Ca on Hf's site next to interstitial H in monoclinic HfO2 (P21/c) (net spin 0 μB at charge +1 and 1 μB at charge 0, in a metastable form at charge 0) was studied in HSE06 (remark: one charge is never the lowest (negative U); the host also self-traps holes; such energies were too low in their lab check), where its E_opt (vertical), hole photoionization to the valence band from charge +1 equals 5.48 eV.
Within r2SCAN+rVV10, a loss peak (mostly the O-H stretch of weakly hydrogen-bonded OH bonded to Si; the highest in wavenumber of 3 such) in the infrared difference spectrum (after less before, reacting groups only, field normal to the surface, 20 cm-1 line width) of the step O-MoOCl3* + NH3 → O-MoOCl2(NH2)* + HCl (earlier: MoOCl4 binds at O-H and loses Cl as HCl) on hydroxylated (101) face of α-cristobalite SiO₂ with 4.9 OH nm⁻² present as single silanols (1.6 nm² cell) (remark: such values missed their lab check in r2SCAN+rVV10; the product may have lower forms) is found to have a wave number (harmonic) of 3789 1/cm.